With r²SCAN+rVV10, we obtain for an isolated slab with 6 metal-atom layers built from bulk P21/c ZrO2 in the (111) orientation (bare, doped with 1 Ti for Zr per 49 Å² cell, dopants in the second cation layer) (remark: not checked against measurements) a ΔE_sol (host + rutile TiO2 → doped host + monoclinic ZrO2) of 0.196 eV per Ti and a change in E_vac(dopant side) − E_vac(far side) due to doping of 0.13 eV.

With one-shot HSE06 on r²SCAN+rVV10 orbitals and geometries, we obtain for a free-standing (010) film of 6 cation layers cut from polar orthorhombic (Pca21) HfO2 (polar axis c, 2×1 cell, bare, doped with 1 Ti for Hf per 53 Å² cell, dopants in the middle layers) (remark: not checked against measurements) a ΔE_sol (host + rutile TiO2 → doped host + monoclinic HfO2) of 0.091 eV per Ti.

With PBEsol on r²SCAN+rVV10 geometries, we obtain for a free-standing rutile (P42/mnm) SnO2(110) slab with 6 cation layers (2×1 cell, bare, doped with 1 Ti for Sn per 43 Å² cell, dopants in the outermost cation layer) (remark: not checked against measurements) a solution energy (taking up rutile TiO2 and giving off rutile SnO2) of -0.198 eV per Ti and a change in E_vac(dopant side) − E_vac(far side) due to doping of -0.50 eV.

Calculations on a free-standing (111) film of 6 cation layers cut from polar orthorhombic (Pca21) Hf0.5Zr0.5O2 (polar axis c, Hf and Zr in alternate planes, with 1 × (OH⁻ added on the positive face and H⁺ added on the negative face), doped with 1 Ti for Hf per 45 Å² cell, dopants in the middle layers) with r²SCAN+rVV10 (remark: not checked against measurements) yield a ΔE_sol (host + rutile TiO2 → doped host + monoclinic HfO2) of 0.393 eV per Ti.